{"formula": "hexagonal LiBa2AgP2 (11-20)", "sg": "P-6m2, #187", "case": "4.4 Å film", "xc": "GGA-PBEsol", "surface energy [J/m2]": 0.65}
{"formula": "monoclinic La6PS5", "sg": "C2/m, #12", "xc": "GGA-PBEsol", "density of states within about 0.4 eV of the Fermi level [states/eV per atom]": 0.475}
{"formula": "Rh4NiSi2", "sg": "R-3m", "case": "neutral Si-on-Ni antisite, 28-atom cell", "xc": "r2SCAN+rVV10", "density of states within about 0.4 eV of the Fermi level [states/eV per atom]": 0.568}
{"formula": "monoclinic Sn3Ge2Si (010)", "sg": "Cm, #8", "case": "6.4 Å film, hydrogen-capped", "xc": "GGA-PBEsol", "calculated smallest direct gap [eV]": 1.464}
{"formula": "rhombohedral InGaSTe", "sg": "R3m, #160", "xc": "rVV10", "formation energy [eV/atom]": -0.46}
{"formula": "HfZr6In", "sg": "P4/mmm", "case": "neutral Hf interstitial, 32-atom cell", "xc": "HISS", "density of states within about 0.4 eV of the Fermi level [states/eV per atom]": 0.816}
{"formula": "hexagonal Zr4InSiC2", "sg": "P-6m2, #187", "xc": "GGA-PBEsol", "volume [Å³/atom]": 16.8}
{"formula": "Nb4GeSe8", "sg": "P-1", "case": "neutral Ge-on-Nb antisite (site 1 of 2), 26-atom cell, from the pure elements", "xc": "r²SCAN", "remark": "doubtful: it includes the strain energy of another functional's geometry", "formation energy [eV]": 3.79}
{"formula": "monoclinic Zr2TiSe3Te3", "sg": "Cm, #8", "case": "nanosheet, 2 layers", "xc": "r2SCAN+D3(BJ)+SOC", "work function [eV]": 5.09}
{"formula": "Sr2NbN3", "sg": "C2/c", "case": "(001) surface, 6.2 Å film", "xc": "r²SCAN", "electron affinity [eV]": 1.99}
{"formula": "HfTaNbC3", "sg": "P3m1", "case": "Si substituting for C (site 5 of 6), 1 in 24", "xc": "HSEsol", "density of states within about 0.4 eV of the Fermi level [states/eV per atom]": 0.252}
{"formula": "IrRh", "sg": "Pmmn", "xc": "DFT-LDA", "remark": "doubtful", "mean Fermi velocity [10⁵ m/s]": 4.559}
{"formula": "cubic PtPd6Ag", "sg": "Fm-3m, #225", "case": "point defect Fe_Pd, 1 in 24", "xc": "r²SCAN", "remark": "doubtful: the cells may be in different spin or electronic states, so their differences needn't come from the stated change", "density of states within about 0.4 eV of the Fermi level [states/eV per atom]": 1.040}
{"formula": "monoclinic Mg2Ge3O8", "sg": "C2/m, #12", "xc": "AK13", "mean electron effective mass [m_e]": 0.48}
{"formula": "orthorhombic CuSbSe", "sg": "Pnma, #62", "xc": "MACE-MPA-0 (machine-learned potential)", "bulk modulus [GPa]": 48}
{"formula": "rhombohedral Au6Cu7 (10-11)", "sg": "R-3m, #166", "case": "12.6 Å film", "xc": "GGA-PBEsol", "work function [eV]": 4.83}
{"formula": "Ta3Mo5", "sg": "Im-3m", "xc": "r2SCAN+SOC", "density of states within about 0.4 eV of the Fermi level [states/eV per atom]": 0.542}
{"formula": "trigonal FeCo3Pd2 (11-20)", "sg": "P3m1, #156", "case": "6.5 Å film", "xc": "r²SCAN", "surface energy [J/m2]": 1.90}
{"formula": "monoclinic CrTi2Te4", "sg": "C2/m, #12", "xc": "DFT-LDA", "density of states within about 0.2 eV of the Fermi level [states/eV per atom]": 0.712, "spin polarisation near the Fermi level [%]": 16.44, "largest spin moment on one atom [μB]": 2.918}
{"formula": "hexagonal Sc5Si3", "sg": "P6_3/mcm, #193", "case": "point defect Y_Sc (15-fold site), 1 in 30", "xc": "r²SCAN", "substitution energy [eV]": 0.17}
{"formula": "trigonal In4GaAlN6", "sg": "P3, #143", "case": "point defect Va_N^{×} (next to 1 Al and 3 In), 36-atom cell, from the pure elements", "xc": "r²SCAN", "formation energy [eV]": 2.31}
{"formula": "ScTi4Rh5", "sg": "P4/mmm", "xc": "DFT-LDA", "density of states within about 0.2 eV of the Fermi level [states/eV per atom]": 1.084}
{"formula": "LaAu2", "case": "film with its surfaces parallel to the (110) planes, about 8 Å thick, with Ag for the outermost Au", "xc": "GGA-PBEsol", "density of states within about 0.2 eV of the Fermi level [states/eV per atom]": 0.806}
{"formula": "tetragonal Mg5Pd4Sn", "sg": "P4/mmm, #123", "case": "point defect Ca_Mg (site 3 of 3), 1 in 20", "xc": "r²SCAN", "substitution energy [eV]": -0.23}
{"formula": "Cd2HgS2Se", "sg": "Imm2", "case": "(010) surface, 4.2 Å film", "xc": "PET-MAD-S 1.6 (machine-learned potential)", "surface energy [J/m2]": 0.29}
{"formula": "Nb", "sg": "Im-3m", "case": "La substituting for Nb, 1 in 32", "xc": "HSE", "density of states within about 0.4 eV of the Fermi level [states/eV per atom]": 1.139}
{"formula": "rhombohedral Ti3NbC2N2 (11-20)", "sg": "R3m, #160", "case": "7.6 Å film", "xc": "GGA-PBEsol", "density of states within about 0.2 eV of the Fermi level [states/eV per atom]": 0.415}
{"formula": "tetragonal YTi2Pd9", "sg": "P4/mmm, #123", "case": "point defect Pt_Pd (site 4 of 4), 1 in 18", "xc": "HSE", "density of states within about 0.4 eV of the Fermi level [states/eV per atom]": 0.156}
{"formula": "monoclinic YAu3Ga2 (100)", "sg": "C2/m, #12", "case": "15.2 Å film", "xc": "HSE", "calculated band gap [eV]": 0.00}
{"formula": "TiRhPtZn", "sg": "I-4m2", "case": "(100) surface, 4.0 Å film", "xc": "vdW-DF2", "density of states within about 0.2 eV of the Fermi level [states/eV per atom]": 0.717}
{"formula": "orthorhombic germanium carbide", "sg": "Cmc2_1, #36", "xc": "GGA-PBEsol", "hole mass (harmonic mean over directions) [m_e]": 0.447}
{"formula": "MgGa", "sg": "P-6m2", "case": "(11-20) surface, 9.5 Å film", "xc": "rev-vdW-DF2", "remark": "doubtful: it includes the strain energy of another functional's geometry", "surface energy [J/m2]": 0.78}